First-principles data

With DFT (PBEsol), we obtain for MgCuSTe (P4/mmm, tetragonal) (at 3 GPa) (remark: doubtful) a reflectance at 589 nm of 14.68 %.